First-principles data

compound	system	theory	remark	log10 of the uptake rate on Mo(110) over that on bare HfO2 (250 °C)	log10 of the uptake rate on Mo(110) over that on bare HfO2 (400 °C)	log10 of the uptake rate on Mo(110) over that on bare HfO2 (550 °C)
bare Mo(110) versus bare amorphous HfO2	initial uptake of MoCl5 after the inhibitor (dimethylamino)trimethylsilane (100 Pa; a full layer wherever it stays), 10 Pa precursor partial pressure	transition-state theory on optB88-vdW//r2SCAN+rVV10 (no better than guessing on published processes)	r2SCAN+rVV10 missed its lab check on sticking probabilities; first steps on ideal surfaces, not a film's selectivity; one patch of a glass that a learned potential made; this approach missed its lab check on selectivity; uptake on Mo(110) may be too high; uptake on bare HfO2 may be too high	0.0	0.0	0.0